Calculated properties

| crystal | symmetry | case | functional | remark | result |
|---|---|---|---|---|---|
| FeCo₅ intermetallic | P6̄2m | - | hybrid DFT (HSE06) | doubtful: the cell isn't fully relaxed | density of states within about 0.4 eV of the Fermi energy 0.333 states/eV per atom; spin polarization P close to the Fermi level -31.09 %; max. atomic spin moment m_s 3.258 Bohr magnetons; mixing energy relative to Co and Fe in the P63/mmc structure -405.1 meV atom⁻¹ |
| SrEuIr4Ge4 | Cmmm | - | DFT (PBEsol) | - | density of states within about 0.4 eV of the Fermi energy 0.866 states/eV per atom; spin polarization P close to the Fermi level 65.16 %; Hill shear modulus 77.27 GPa; E_VRH 192.0 GPa; maximum phonon frequency at Γ (simulation cell) 262.7 cm⁻¹; max. atomic spin moment m_s 6.727 Bohr magnetons |
| Li₃CaRu₂Ga₆ intermetallic | R3m | - | DFT (PBEsol) | - | density of states within about 0.4 eV of the Fermi energy 0.425 states/eV per atom; Hill shear modulus 49.60 GPa; E_VRH 124.7 GPa; maximum phonon frequency at Γ (simulation cell) 400.1 cm⁻¹; formation energy referenced to the R3̄m phases of Ca₂RuGa₃ and Li₂RuGa₃ 2.871 meV atom⁻¹; Poisson's ratio (Voigt–Reuss–Hill average) 0.257 |
| TaCuAl intermetallic | Imma | - | DFT (r2SCAN) | - | density of states within about 0.4 eV of the Fermi energy 0.536 states/eV per atom |
| Ag₆AsO₈Sb | P23 | - | mBEEF | - | density of states within about 0.4 eV of the Fermi energy 0.315 states/eV per atom |
| CoNiCuIn | Pmmm | - | vdW-DF2 | - | density of states within about 0.4 eV of the Fermi energy 0.965 states/eV per atom; spin polarization P close to the Fermi level -49.79 %; max. atomic spin moment m_s 1.277 Bohr magnetons |
| Cu3InFe2S6 | C2 | - | DFT (PBEsol) | not the ground state | density of states within about 0.4 eV of the Fermi energy 0.654 states/eV per atom; spin polarization P close to the Fermi level -21.61 %; max. atomic spin moment m_s 2.834 Bohr magnetons |
| WPt₃S₈ (tungsten platinum sulfide) | P3̄m1 | - | DFT (r2SCAN) | - | density of states within about 0.4 eV of the Fermi energy 0.132 states/eV per atom |
| TiAg₃ intermetallic | P6₃/mmc | - | DFT-LDA | - | density of states within about 0.4 eV of the Fermi energy 1.131 states/eV per atom; spin polarization P close to the Fermi level 4.65 %; max. atomic spin moment m_s 0.185 Bohr magnetons |
| RuPd₃Al₄ intermetallic | Im3̄m | - | WC | - | density of states within about 0.4 eV of the Fermi energy 0.434 states/eV per atom |
| CoRhSi₄ (cobalt rhodium silicide) | P4/mmm | - | DFT (r2SCAN) | - | density of states within about 0.4 eV of the Fermi energy 0.246 states/eV per atom; Hill shear modulus 64.05 GPa; E_VRH 172.8 GPa; maximum phonon frequency at Γ (simulation cell) 446.4 cm⁻¹; Poisson's ratio (Voigt–Reuss–Hill average) 0.349; polycrystalline P-wave velocity 7.038 km/s |
| Lu₃ScIn₄ intermetallic | I4/mmm | - | DFT (r2SCAN) | - | density of states within about 0.4 eV of the Fermi energy 0.696 states/eV per atom; maximum phonon frequency at Γ (simulation cell) 195.2 cm⁻¹; formation energy referenced to the P4/mmm phases of ScIn and LuIn 5.862 meV atom⁻¹ |
| ZrScRh10 | C2/m | -2.25% uniaxial strain along [100], other dimensions held | hybrid DFT (HSE06) | - | density of states within about 0.4 eV of the Fermi energy 0.740 states/eV per atom; ΔE vs. the undeformed cell 8.472 meV atom⁻¹; uniaxial stress (+ tensile, − compressive) -8.509 GPa |
| Mn₂FePb intermetallic | P4/mmm | - | DFT (PBEsol) | - | density of states within about 0.4 eV of the Fermi energy 0.904 states/eV per atom; spin polarization P close to the Fermi level -25.03 %; max. atomic spin moment m_s 2.902 Bohr magnetons |
| TiNb₃S₈ (titanium niobium sulfide) | R3m | - | r2SCAN+D3(BJ) | - | density of states within about 0.4 eV of the Fermi energy 0.358 states/eV per atom; spin polarization P close to the Fermi level 35.67 %; max. atomic spin moment m_s 0.512 Bohr magnetons |
| Ca₃FeCu₂O₆ (calcium iron copper oxide) | C2/m | - | r2SCAN+rVV10 | - | density of states within about 0.4 eV of the Fermi energy 0.137 states/eV per atom; spin polarization P close to the Fermi level -14.10 %; max. atomic spin moment m_s 2.792 Bohr magnetons; formation energy referenced to the P4/mmm phases of CaCuO₂ and CaFeO₂ -34.43 meV atom⁻¹ |